monoclinic ZrO2 (space group P21/c), C on O's site next to F on O's site, charge 0, spin 1/2, on the O site with 4 Zr at a mean 2.21 Å and the O site with 3 Zr at a mean 2.09 Å, about C1 symmetry, nucleus: Zr with 5 O at 2.03 to 2.30 Å, 1 C at 2.20 Å and 1 F at 2.35 Å, 2.2 Å from the atom with the most spin
functional: HSE
remark: this charge is never the stable one; the isotropic part is numerically unsure by about 3 MHz; the isotropic part lacks core polarization
isotropic ⁹¹Zr hyperfine coupling a: -26.2 MHz